Calculated properties

| Formula | Case | Method | Remark | Result |
|---|---|---|---|---|
| AlN(10-10), with one NH2 on each top Al and one H on each top N, after replacing 6.5 NH2 per nm² by Cl | reaction NH2(surface) + HCl(g) → Cl(surface) + NH3(g), 0.93 nm² cell | (RPA+rSE)@PBEsol//r2SCAN+rVV10 | not checked against measurements | mean reaction energy (from zero up to this coverage) -0.80 eV |
| 4H-SiC(0001), with one H on each top Si atom, after replacing 6.1 H per nm² by F | reaction H(surface) + HF(g) → F(surface) + H2(g), 0.98 nm² cell | r2SCAN+rVV10 | this method missed its lab check on metals; on the hexagonally stacked one of this polytype's two terraces | mean reaction energy (from zero up to this coverage) -1.38 eV; mean reaction energy (from 3.1 per nm² up to this coverage) -1.37 eV |
| initially bare wurtzite ZnO(10-10) after replacing 3.0 O per nm² by 2 Br apiece | reaction O(surface) + 2 HBr(g) → 2 Br(surface) + H2O(g), 1.34 nm² cell | rev-vdW-DF2//r2SCAN+rVV10 | not checked against measurements; a rebuilt layer, which a real surface needn't reach | mean reaction energy (from zero up to this coverage) -2.50 eV; mean reaction energy (from 1.5 per nm² up to this coverage) -2.50 eV |
| initially bare α-Al2O3(0001), after replacing 0.7 O per nm² by 2 F each | reaction O(surface) + F2(g) → 2 F(surface) + 1/2 O2(g), 1.37 nm² cell | RPBE//r2SCAN+rVV10 | not checked against measurements | mean reaction energy (from zero up to this coverage) -5.44 eV |
| I adsorbed on clean RuAl(110), coverage 4.0 nm⁻² | reaction HI(g) → I(surface) + 1/2 H2(g), 1.00 nm² cell | RPBE//r2SCAN+rVV10 | r2SCAN+rVV10 missed its lab check; r2SCAN+rVV10's magnetism here may be an artefact | mean reaction energy (from zero up to this coverage) -1.59 eV |
| Cl-covered Mo(100) at a coverage of 10.1 Cl atoms/nm², starting from the clean surface | reaction HCl(g) → Cl(surface) + 1/2 H2(g), 0.79 nm² cell | rev-vdW-DF2//r2SCAN+rVV10 | r2SCAN+rVV10 missed its lab check; r2SCAN+rVV10's magnetism here may be an artefact | mean reaction energy (from zero up to this coverage) -1.97 eV |
| F-covered Cu(111) at a coverage of 13.7 F atoms/nm², starting from the clean surface | reaction 1/2 F2(g) → F(surface), 0.66 nm² cell | RPBE//r2SCAN+rVV10 | r2SCAN+rVV10 missed its lab check; a rebuilt layer, which a real surface needn't reach | mean reaction energy (from zero up to this coverage) -2.28 eV; mean reaction energy (from 9.1 per nm² up to this coverage) -2.15 eV |
| originally adsorbate-free NiSi(010) (space group setting Pnma, shortest cell edge b) after an uptake of 14.2 H atoms/nm² | reaction 1/2 H2(g) → H(surface), 1.13 nm² cell | RPBE//r2SCAN+rVV10 | not checked against measurements; a rebuilt layer, which a real surface needn't reach; the starting surface has a lower form | mean reaction energy (from zero up to this coverage) -0.12 eV; mean reaction energy (from 10.6 per nm² up to this coverage) 0.08 eV |
| initially bare rutile TiO2(110) surface at HBr coverage of 1.7 nm⁻² | reaction HBr(g) → HBr(surface, split or whole), 1.15 nm² cell | r2SCAN+rVV10 | not checked against measurements; sensitive to the slab's thickness | mean reaction energy (from zero up to this coverage) -1.55 eV; mean reaction energy (from 0.9 per nm² up to this coverage) -1.51 eV |
| Cl adsorbed on clean TiN(100), coverage 11.2 nm⁻² | reaction 1/2 Cl2(g) → Cl(surface), 0.71 nm² cell | r2SCAN+rVV10 | not checked against measurements; a rebuilt layer, which a real surface needn't reach | mean reaction energy (from zero up to this coverage) -2.06 eV; mean reaction energy (from 8.4 per nm² up to this coverage) -1.24 eV |
| initially bare ZrO2(-111) (monoclinic phase) + 6.8 HBr/nm² adsorbed | reaction HBr(g) → HBr(surface, split or whole), 1.33 nm² cell | RPBE//r2SCAN+rVV10 | not checked against measurements; a rebuilt layer, which a real surface needn't reach | mean reaction energy (from zero up to this coverage) -0.54 eV; mean reaction energy (from 5.3 per nm² up to this coverage) 0.43 eV |
| O-covered Ru(10-10) at a coverage of 1.1 O atoms/nm², starting from the clean surface | reaction H2O(g) → O(surface) + H2(g), 0.92 nm² cell | rev-vdW-DF2//r2SCAN+rVV10 | r2SCAN+rVV10 missed its lab check; its electronic state is in doubt; r2SCAN+rVV10's magnetism here may be an artefact | mean reaction energy (from zero up to this coverage) -0.43 eV |
| initially bare β-Si3N4(10-10), after adsorbing 3.0 Cl per nm² | reaction HCl(g) → Cl(surface) + 1/2 H2(g), 1.32 nm² cell | r2SCAN+rVV10 | not checked against measurements; a rebuilt layer, which a real surface needn't reach | mean reaction energy (from zero up to this coverage) -2.24 eV |
| α-cristobalite SiO2(101) surface carrying 4.9 fluorine atoms per nm² on which 3.7 oxygen atoms per nm² have then been exchanged for 2 F apiece | reaction O(surface) + F2(g) → 2 F(surface) + 1/2 O2(g), 1.63 nm² cell | HSE06//r2SCAN+rVV10 | not checked against measurements | mean reaction energy (from zero up to this coverage) -3.87 eV |
| F adsorbed on clean InP(110), coverage 1.4 nm⁻² | reaction 1/2 F2(g) → F(surface), 1.47 nm² cell | rev-vdW-DF2//r2SCAN+rVV10 | r2SCAN+rVV10 missed its lab check on metals | mean reaction energy (from zero up to this coverage) -2.99 eV |
| originally adsorbate-free amorphous HfO2 following an uptake of 2.5 HBr per nm² | reaction HBr(g) → HBr(surface, split or whole), 1.20 nm² cell | HSE06//r2SCAN+rVV10 | not checked against measurements; a rebuilt layer, which a real surface needn't reach; one patch of a glass that a learned potential made | mean reaction energy (from zero up to this coverage) -1.81 eV; mean reaction energy (from 0.8 per nm² up to this coverage) -1.47 eV |
| hydroxylated β-Ga2O3(010), with 5.8 terminal OH and 5.8 bridging OH per nm², after replacing 0.7 OH per nm² by F | reaction OH(surface) + 1/2 F2(g) → F(surface) + 1/2 O2(g) + 1/2 H2(g), 1.37 nm² cell | r2SCAN+rVV10 | not checked against measurements | mean reaction energy (from zero up to this coverage) -0.77 eV |
| O adsorbed on clean NiAl(110), coverage 17.3 nm⁻² | reaction H2O(g) → O(surface) + H2(g), 0.92 nm² cell | RPBE//r2SCAN+rVV10 | r2SCAN+rVV10 missed its lab check; a rebuilt layer, which a real surface needn't reach; r2SCAN+rVV10's magnetism here may be an artefact | mean reaction energy (from zero up to this coverage) -1.14 eV |
| pristine a-InGaZnO4 after adsorption of 6.9 H/nm² | reaction H(g) → H(surface), 1.16 nm² cell | RPBE//r2SCAN+rVV10 | not checked against measurements; a rebuilt layer, which a real surface needn't reach; one patch of a glass that a learned potential made | mean reaction energy (from zero up to this coverage) -2.70 eV |
| monolayer MoS2 with 8.6 Cl per nm² adsorbed | reaction 1/2 Cl2(g) → Cl(surface), 1.40 nm² cell | RPBE//r2SCAN+rVV10 | not checked against measurements; a rebuilt layer, which a real surface needn't reach | mean reaction energy (from zero up to this coverage) 0.37 eV; mean reaction energy (from 2.9 per nm² up to this coverage) 0.17 eV |
| initially bare Rh(111), after adsorbing 16.1 H per nm² | reaction H(g) → H(surface), 0.75 nm² cell | r2SCAN+rVV10 | this method missed its lab check; r2SCAN+rVV10's magnetism here may be an artefact | mean reaction energy (from zero up to this coverage) -2.93 eV |
| initially bare W(110), after adsorbing 7.1 H per nm² | reaction 1/2 H2(g) → H(surface), 0.85 nm² cell | rev-vdW-DF2//r2SCAN+rVV10 | r2SCAN+rVV10 missed its lab check | mean reaction energy (from zero up to this coverage) -0.72 eV; mean reaction energy (from 4.7 per nm² up to this coverage) -0.71 eV |
| initially bare Si0.5Ge0.5(100), with buckled dimers (p(2×2)), after adsorbing 3.3 HF per nm² | reaction HF(g) → HF(surface, split or whole), 1.23 nm² cell | RPA@PBEsol//r2SCAN+rVV10 | r2SCAN+rVV10 missed its lab check on metals; one random arrangement of the alloy | mean reaction energy (from zero up to this coverage) -2.53 eV |
| Br-covered Pt(111) at a coverage of 7.5 Br atoms/nm², starting from the clean surface | reaction HBr(g) → Br(surface) + 1/2 H2(g), 0.80 nm² cell | rev-vdW-DF2//r2SCAN+rVV10 | r2SCAN+rVV10 missed its lab check; a rebuilt layer, which a real surface needn't reach; r2SCAN+rVV10's magnetism here may be an artefact | mean reaction energy (from zero up to this coverage) -0.80 eV |